{"formula": "wurtzite AlN", "sg": "P6_3mc", "case": "S(N)-Hf(Al) complex, global-minimum configuration found for each charge state", "xc": "DFT-HSE06", "remark": "not checked against measurements", "relaxation volume (charge +1, Fermi level at the valence band top) [Å³]": 20.6, "relaxation volume (charge +1, Fermi level at the conduction band bottom) [Å³]": 27.5, "slope of the formation energy with tensile biaxial strain in the (001) plane (charge +1, Fermi level at the valence band top) [meV/%]": -376, "slope of the formation energy with tensile strain under uniaxial stress along [100] (charge +1, Fermi level at the valence band top, minimum over orientations) [meV/%]": -154, "slope of the formation energy with tensile strain under uniaxial stress along [100] (charge +1, Fermi level at the valence band top, maximum over orientations) [meV/%]": -123}
{"formula": "rutile GeO2", "sg": "P42/mnm", "case": "Nb on Ge's site next to a vacancy of Ge, in the lowest form on its migration path", "xc": "DFT-PBEsol", "remark": "a rival form or path lies close; not checked against measurements", "relaxation volume (charge -3, Fermi level at the valence band top) [Å³]": 14.7, "relaxation volume (charge -3, Fermi level at the conduction band bottom) [Å³]": -10.0}
{"formula": "alpha-Ge", "case": "S(Ge) center, global-minimum configuration found for each charge state", "xc": "DFT-HSE06", "relaxation volume (charge +1, Fermi level at the valence band top) [Å³]": 5.2, "relaxation volume (charge +1, Fermi level at the conduction band bottom) [Å³]": 13.4, "slope of the formation energy with tensile biaxial strain in the (001) plane (charge +1, Fermi level at the valence band top) [meV/%]": -31, "slope of the formation energy with tensile strain under uniaxial stress along [110] (charge +1, Fermi level at the valence band top) [meV/%]": -15}
{"formula": "α-Al2O3", "case": "Zn(Al)-C(Al) complex, global-minimum configuration found for each charge state", "xc": "DFT-r2SCAN", "remark": "not checked against measurements", "relaxation volume (charge 0) [Å³]": 6.2, "slope of the formation energy with tensile biaxial strain in the (001) plane (charge 0) [meV/%]": -67, "slope of the formation energy with tensile strain under uniaxial stress along [100] (charge 0, minimum over orientations) [meV/%]": -40, "slope of the formation energy with tensile strain under uniaxial stress along [100] (charge 0, maximum over orientations) [meV/%]": -12}
{"formula": "HfO2", "sg": "Pca21", "case": "Ta on Hf's site next to Y on Hf's site, in its lowest form at each charge", "xc": "DD-r2SCAN", "remark": "not checked against measurements", "relaxation volume (charge 0) [Å³]": 3.6, "slope of the formation energy with tensile biaxial strain in the (001) plane (charge 0) [meV/%]": -71, "slope of the formation energy with tensile strain under uniaxial stress along [100] (charge 0) [meV/%]": -24}
{"formula": "face-centered cubic Au", "case": "Vac(Au)-Ga(Au) complex, in the most stable geometry along its diffusion pathway", "xc": "RPBE", "remark": "a rival form or path lies close; the same calculation in PBEsol missed its lab check", "relaxation volume [Å³]": -8.5}
{"formula": "cubic BAs", "sg": "F-43m", "case": "interstitial Ru, in the lowest form on its migration path", "xc": "DFT-r2SCAN", "remark": "not checked against measurements", "relaxation volume (charge 0) [Å³]": 16.0}
{"formula": "tetragonal ZrSiO4", "sg": "I4_1/amd", "case": "Au(i) center, in the most stable geometry along its diffusion pathway", "xc": "DFT-HSE06", "remark": "not checked against measurements", "relaxation volume (charge +1, Fermi level at the valence band top) [Å³]": 14.6, "relaxation volume (charge +1, Fermi level at the conduction band bottom) [Å³]": 19.0}
{"formula": "HfZrO4", "sg": "Pc", "case": "Ti(Hf)-Ga(Hf) complex, chemically ordered alloy, most stable configuration at every charge state", "xc": "DFT-r2SCAN", "remark": "the pair may not be bound; not checked against measurements", "relaxation volume (charge -3, Fermi level at the valence band top) [Å³]": 4.4, "relaxation volume (charge -3, Fermi level at the conduction band bottom) [Å³]": -1.8}
{"formula": "cubic C", "sg": "Fd-3m", "case": "S(C)-Be(C) complex, global-minimum configuration found for each charge state", "xc": "DD-r2SCAN", "relaxation volume (charge -1, Fermi level at the valence band top) [Å³]": 11.1, "relaxation volume (charge -1, Fermi level at the conduction band bottom) [Å³]": 10.3, "slope of the formation energy with tensile biaxial strain in the (001) plane (charge -1, Fermi level at the valence band top, minimum over orientations) [meV/%]": -704, "slope of the formation energy with tensile biaxial strain in the (001) plane (charge -1, Fermi level at the valence band top, maximum over orientations) [meV/%]": -522, "slope of the formation energy with tensile strain under uniaxial stress along [110] (charge -1, Fermi level at the valence band top, minimum over orientations) [meV/%]": -448, "slope of the formation energy with tensile strain under uniaxial stress along [110] (charge -1, Fermi level at the valence band top, maximum over orientations) [meV/%]": -249}
{"formula": "A-La2O3", "case": "Ge(La)-F(O) complex, global-minimum configuration found for each charge state", "xc": "DFT-r2SCAN", "remark": "not checked against measurements", "relaxation volume (charge 0) [Å³]": 4.0, "slope of the formation energy with tensile biaxial strain in the (001) plane (charge 0) [meV/%]": 36, "slope of the formation energy with tensile strain under uniaxial stress along [100] (charge 0, minimum over orientations) [meV/%]": 7, "slope of the formation energy with tensile strain under uniaxial stress along [100] (charge 0, maximum over orientations) [meV/%]": 7}
{"formula": "monoclinic ZrO2", "sg": "P2_1/c", "case": "Vac(O)-Nb(Zr) complex, global-minimum configuration found for each charge state", "xc": "DD-r2SCAN", "remark": "not checked against measurements", "relaxation volume (charge -1, Fermi level at the valence band top) [Å³]": 0.8, "relaxation volume (charge -1, Fermi level at the conduction band bottom) [Å³]": 0.5}
{"formula": "anatase TiO2", "sg": "I41/amd", "case": "Mg on Ti's site next to Y on Ti's site, in its lowest form at each charge", "xc": "DFT-HSE06", "remark": "the pair may not be bound; not checked against measurements", "relaxation volume (charge -3, Fermi level at the valence band top) [Å³]": 20.3, "relaxation volume (charge -3, Fermi level at the conduction band bottom) [Å³]": 20.9, "slope of the formation energy with tensile biaxial strain in the (001) plane (charge -3, Fermi level at the valence band top) [meV/%]": -390, "slope of the formation energy with tensile strain under uniaxial stress along [100] (charge -3, Fermi level at the valence band top, minimum over orientations) [meV/%]": -165, "slope of the formation energy with tensile strain under uniaxial stress along [100] (charge -3, Fermi level at the valence band top, maximum over orientations) [meV/%]": -145}
{"formula": "wurtzite GaN", "case": "Ge(Ga)-F(N) complex, global-minimum configuration found for each charge state", "xc": "DD-r2SCAN", "remark": "the pair may not be bound; not checked against measurements", "relaxation volume (charge +3, Fermi level at the valence band top) [Å³]": 8.2, "relaxation volume (charge +3, Fermi level at the conduction band bottom) [Å³]": 26.3, "slope of the formation energy with tensile biaxial strain in the (001) plane (charge +3, Fermi level at the valence band top) [meV/%]": -260, "slope of the formation energy with tensile strain under uniaxial stress along [100] (charge +3, Fermi level at the valence band top, minimum over orientations) [meV/%]": -90, "slope of the formation energy with tensile strain under uniaxial stress along [100] (charge +3, Fermi level at the valence band top, maximum over orientations) [meV/%]": -83}
{"formula": "α-quartz SiO2", "sg": "P3_221", "case": "Cu(i)-Al(Si) complex, global-minimum configuration found for each charge state", "xc": "DFT-r2SCAN", "remark": "not checked against measurements", "relaxation volume (charge 0) [Å³]": 19.1, "slope of the formation energy with tensile biaxial strain in the (001) plane (charge 0) [meV/%]": -96, "slope of the formation energy with tensile strain under uniaxial stress along [100] (charge 0, minimum over orientations) [meV/%]": -58, "slope of the formation energy with tensile strain under uniaxial stress along [100] (charge 0, maximum over orientations) [meV/%]": -23}
{"formula": "θ-TaN", "sg": "P-6m2", "case": "W on Ta's site next to a vacancy of Ta, in the lowest form on its migration path", "xc": "RPBE", "remark": "a rival form or path lies close; not checked against measurements", "relaxation volume [Å³]": -5.4}
{"formula": "4H-SiC", "case": "P(Si)-Cl(C) complex, global-minimum configuration found for each charge state", "xc": "DD-r2SCAN", "remark": "not checked against measurements", "relaxation volume (charge +2, Fermi level at the valence band top) [Å³]": 10.4, "relaxation volume (charge +2, Fermi level at the conduction band bottom) [Å³]": 11.4, "slope of the formation energy with tensile biaxial strain in the (001) plane (charge +2, Fermi level at the valence band top) [meV/%]": -366, "slope of the formation energy with tensile strain under uniaxial stress along [100] (charge +2, Fermi level at the valence band top, minimum over orientations) [meV/%]": -168, "slope of the formation energy with tensile strain under uniaxial stress along [100] (charge +2, Fermi level at the valence band top, maximum over orientations) [meV/%]": -103}
{"formula": "zinc-blende GaAs", "sg": "F-43m", "case": "Zn(Ga)-Ga(As) complex, global-minimum configuration found for each charge state", "xc": "DFT-HSE06", "relaxation volume (charge -1, Fermi level at the valence band top) [Å³]": 7.8, "relaxation volume (charge -1, Fermi level at the conduction band bottom) [Å³]": -11.0, "slope of the formation energy with tensile biaxial strain in the (001) plane (charge -1, Fermi level at the valence band top) [meV/%]": -40, "slope of the formation energy with tensile strain under uniaxial stress along [110] (charge -1, Fermi level at the valence band top, minimum over orientations) [meV/%]": -50, "slope of the formation energy with tensile strain under uniaxial stress along [110] (charge -1, Fermi level at the valence band top, maximum over orientations) [meV/%]": 11}
{"formula": "wurtzite ZnO", "sg": "P63mc", "case": "Cd on Zn's site, in its lowest form at each charge", "xc": "DD-r2SCAN", "remark": "not checked against measurements", "relaxation volume (charge 0) [Å³]": 7.3, "slope of the formation energy with tensile biaxial strain in the (001) plane (charge 0) [meV/%]": -78, "slope of the formation energy with tensile strain under uniaxial stress along [100] (charge 0) [meV/%]": -21}
{"formula": "cubic Y2O3", "sg": "Ia-3", "case": "Zr(Y)-F(O) complex, global-minimum configuration found for each charge state", "xc": "DD-r2SCAN", "remark": "not checked against measurements", "relaxation volume (charge +1, Fermi level at the valence band top) [Å³]": -2.5, "relaxation volume (charge +1, Fermi level at the conduction band bottom) [Å³]": 2.2}
{"formula": "CuAu-I ordered InGaAs2", "sg": "P-4m2", "case": "Be on Ga's site next to interstitial H, an ordered alloy, in its lowest form at each charge", "xc": "DFT-HSE06", "remark": "not checked against measurements", "relaxation volume (charge 0) [Å³]": -0.5, "slope of the formation energy with tensile biaxial strain in the (001) plane (charge 0) [meV/%]": -11, "slope of the formation energy with tensile strain under uniaxial stress along [100] of the tetragonal cell (charge 0, minimum over orientations) [meV/%]": -28, "slope of the formation energy with tensile strain under uniaxial stress along [100] of the tetragonal cell (charge 0, maximum over orientations) [meV/%]": 18}
{"formula": "hexagonal NbSi2", "sg": "P6_222", "case": "C interstitial migration, highest-energy transition state of (001) in-plane migration, C with 2 Si and 1 Nb neighbors", "xc": "DFT-r2SCAN", "remark": "rough, from a coarse k-mesh", "relaxation volume [Å³]": 7.2}
{"formula": "cubic CaF2", "case": "K(i) center, in the most stable geometry along its diffusion pathway", "xc": "DFT-HSE06", "remark": "not checked against measurements", "relaxation volume (charge +1, Fermi level at the valence band top) [Å³]": 21.5, "relaxation volume (charge +1, Fermi level at the conduction band bottom) [Å³]": 33.7}
{"formula": "zinc-blende InP", "sg": "F-43m", "case": "Sn on In's site next to interstitial H, in its lowest form at each charge", "xc": "DFT-r2SCAN", "remark": "the pair may not be bound", "relaxation volume (charge +2, Fermi level at the valence band top) [Å³]": 17.3, "relaxation volume (charge +2, Fermi level at the conduction band bottom) [Å³]": 44.7, "slope of the formation energy with tensile biaxial strain in the (001) plane (charge +2, Fermi level at the valence band top, minimum over orientations) [meV/%]": -80, "slope of the formation energy with tensile biaxial strain in the (001) plane (charge +2, Fermi level at the valence band top, maximum over orientations) [meV/%]": -61, "slope of the formation energy with tensile strain under uniaxial stress along [110] (charge +2, Fermi level at the valence band top, minimum over orientations) [meV/%]": -54, "slope of the formation energy with tensile strain under uniaxial stress along [110] (charge +2, Fermi level at the valence band top, maximum over orientations) [meV/%]": -23}